Computed values

Task: estimate the vdW-DF-C09 result for a (11-20)-oriented Ba₂PI surface in R-3m (4.7 Å slab).
Answer: electron affinity (EA) 0.65 eV

Task: estimate the hybrid DFT (HSE06) result for a 2D slab of titanium dibromide (TiBr₂).
Answer: electron affinity (EA) 4.06 eV